{"formula": "the gas-phase ligand exchange Ga(CH3)3 + TiCl4 → Ga(CH3)2Cl + Ti(CH3)Cl3", "xc": "ωB97X-D3(BJ)", "S(products) − S(reactants) at 298 K and 1 bar [J/(mol K)]": 15.8, "ΔZPE of reaction [kJ/mol]": -0.6}
{"formula": "addition reaction MoO2I2 + SiH4 → Mo(SiH3O)(OH)I2 in the gas phase", "xc": "ωB97X-D3(BJ)", "S(products) − S(reactants) at 298 K and 1 bar [J/(mol K)]": -111.6, "ΔZPE of reaction [kJ/mol]": 12.9}
{"formula": "gas-phase insertion Pt(CH3)2(cod) + SiF2 → Pt(SiF2CH3)(CH3)(cod)", "case": "cod: 1,5-cyclooctadiene", "xc": "ωB97X-D3(BJ)", "S(products) − S(reactants) at 298 K and 1 bar [J/(mol K)]": -165.3, "ΔZPE of reaction [kJ/mol]": 6.4}
{"formula": "the gas-phase abstraction RhH(CO)4 + CH3 → Rh(CO)4 + CH4", "xc": "ωB97X-D3(BJ)", "S(products) − S(reactants) at 298 K and 1 bar [J/(mol K)]": -3.3, "ΔZPE of reaction [kJ/mol]": 15.7}
{"formula": "gas-phase silylation reaction Si(OCH3)4 + Si2H6 → CH3OSi(OCH3)(SiH3)OCH3 + SiH3OCH3", "xc": "ωB97X-D3(BJ)", "S(products) − S(reactants) at 298 K and 1 bar [J/(mol K)]": 33.4, "ΔZPE of reaction [kJ/mol]": 0.1}
{"formula": "the gas-phase silylation Ru(EtCp)(dmpd) + SiH4 → Ru(SiH3)(dmpd) + EtCpH", "case": "EtCpH: 1-ethylcyclopentadiene, dmpd: 2,4-dimethylpentadienyl", "xc": "ωB97X-D3(BJ)", "S(products) − S(reactants) at 298 K and 1 bar [J/(mol K)]": 68.5, "ΔZPE of reaction [kJ/mol]": 1.5}
{"formula": "homogeneous gas reaction in which AlCl3 and BH3 swap ligands to yield AlHCl2 and BH2Cl", "xc": "ωB97X-D3(BJ)", "S(products) − S(reactants) at 298 K and 1 bar [J/(mol K)]": 21.5, "ΔZPE of reaction [kJ/mol]": 0.2}
{"formula": "gas-phase ligand exchange MoO2Br2 + Al(N(CH3)2)3 → MoO2(N(CH3)2)Br + Al(N(CH3)2)2Br", "xc": "ωB97X-D3(BJ)", "S(products) − S(reactants) at 298 K and 1 bar [J/(mol K)]": 20.4, "ΔZPE of reaction [kJ/mol]": 1.4}
{"formula": "the gas-phase ligand exchange ZrF4 + BH3 → ZrHF3 + BH2F", "xc": "ωB97X-D3(BJ)", "S(products) − S(reactants) at 298 K and 1 bar [J/(mol K)]": 24.5, "ΔZPE of reaction [kJ/mol]": 0.8}
{"formula": "gas-phase protolysis MoO2Cl2 + (CH3)2NNH2 → MoO2(CH3N(CH3)NH)Cl + HCl", "xc": "ωB97X-D3(BJ)", "S(products) − S(reactants) at 298 K and 1 bar [J/(mol K)]": -32.8, "ΔZPE of reaction [kJ/mol]": -10.9}
{"formula": "gas-phase oxidative addition Ru(cymene) + NH3 → RuH(cymene)(NH2)", "case": "cymene: p-cymene", "xc": "ωB97X-D3(BJ) (ωB97X-V for some structures)", "S(products) − S(reactants) at 298 K and 1 bar [J/(mol K)]": -171.8, "ΔZPE of reaction [kJ/mol]": 7.0}
{"formula": "gas-phase reaction of Ni(dmap)2 with atomic hydrogen to give Ni(CH3N(CH3)CH2CH(CH2)O)(dmap) and H2", "case": "dmap: 1-dimethylamino-2-propoxide", "xc": "ωB97X-D3(BJ)", "S(products) − S(reactants) at 298 K and 1 bar [J/(mol K)]": 34.7, "ΔZPE of reaction [kJ/mol]": -13.4}
{"formula": "gas-phase reaction MoO2Br2 + HCOOH → MoO2(HCOO)Br + HBr", "xc": "ωB97X-D3(BJ)", "S(products) − S(reactants) at 298 K and 1 bar [J/(mol K)]": -23.2, "ΔZPE of reaction [kJ/mol]": -11.9}
{"formula": "gas-phase abstraction reaction of H atoms with VCl4 to give VCl3 and HCl", "xc": "ωB97X-D3(BJ)", "S(products) − S(reactants) at 298 K and 1 bar [J/(mol K)]": 46.8, "ΔZPE of reaction [kJ/mol]": 12.3}
{"formula": "the gas-phase abstraction IrH(CO)4 + CH3 → Ir(CO)4 + CH4", "xc": "ωB97X-D3(BJ)", "S(products) − S(reactants) at 298 K and 1 bar [J/(mol K)]": -9.8, "ΔZPE of reaction [kJ/mol]": 17.0}
{"formula": "homogeneous gas reaction in which Co(CO)3 oxidatively adds HCl to afford CoHCl(CO)3", "xc": "ωB97X-D3(BJ)", "remark": "the path may end in a higher isomer of the product", "S(products) − S(reactants) at 298 K and 1 bar [J/(mol K)]": -128.8, "ΔZPE of reaction [kJ/mol]": 6.1}
{"formula": "gas-phase reaction between Al(C2H5)3 and OH yielding Al(C2H4)(C2H5)2 and H2O by abstraction", "xc": "ωB97X-D3(BJ)", "S(products) − S(reactants) at 298 K and 1 bar [J/(mol K)]": 0.2, "ΔZPE of reaction [kJ/mol]": 1.6}
{"formula": "the gas-phase oxidative addition Ru(chd)(CO)2 + SiH2Cl2 → RuH(SiHCl2)(chd)(CO)2", "case": "chd: 1,3-cyclohexadiene", "xc": "ωB97X-D3(BJ)", "remark": "a species has a lower, rearranged form; the bond is only partly broken in the product", "S(products) − S(reactants) at 298 K and 1 bar [J/(mol K)]": -187.2, "ΔZPE of reaction [kJ/mol]": 5.4}
{"formula": "gas-phase abstraction reaction of H atoms with TiCl3 to give TiCl2 and HCl", "xc": "ωB97X-D3(BJ)", "S(products) − S(reactants) at 298 K and 1 bar [J/(mol K)]": 33.9, "ΔZPE of reaction [kJ/mol]": 13.0}
{"formula": "the gas-phase reaction Al(CH3CH(CH3)O)(CH3)2 + Si(OCH3)(OSiH3)3 → Al(CH3CH(CH3)O)(CH3O)(CH3) + Si(CH3)(OSiH3)3", "case": "second reactant: a molecular model of a methoxy group; surface modeled: silica", "xc": "ωB97X-D3(BJ)", "S(products) − S(reactants) at 298 K and 1 bar [J/(mol K)]": -35.6, "ΔZPE of reaction [kJ/mol]": 4.4}
{"formula": "the gas-phase protolysis NbF5 + CH3CH(CH3)OH → Nb(CH3CH(CH3)O)F4 + HF", "xc": "ωB97X-D3(BJ)", "S(products) − S(reactants) at 298 K and 1 bar [J/(mol K)]": -23.4, "ΔZPE of reaction [kJ/mol]": -6.7}
{"formula": "the gas-phase oxidative addition MoCp(CO)(NO) + H2O → MoHCp(OH)(CO)(NO)", "xc": "ωB97X-D3(BJ) (ωB97X-V for some structures)", "S(products) − S(reactants) at 298 K and 1 bar [J/(mol K)]": -150.7, "ΔZPE of reaction [kJ/mol]": 2.4}
{"formula": "homogeneous gas reaction in which TaBr5 and AlH3 swap ligands to yield TaHBr4 and AlH2Br", "xc": "ωB97X-D3(BJ)", "S(products) − S(reactants) at 298 K and 1 bar [J/(mol K)]": 29.0, "ΔZPE of reaction [kJ/mol]": 6.9}
{"formula": "gas-phase oxidative insertion of Rh(acac) into SiH4 to give RhH(SiH3)(acac)", "case": "acac: acetylacetonate", "xc": "ωB97X-D3(BJ)", "remark": "a ground state's spin is unsure; the bond is only partly broken in the product", "S(products) − S(reactants) at 298 K and 1 bar [J/(mol K)]": -164.5, "ΔZPE of reaction [kJ/mol]": 9.8}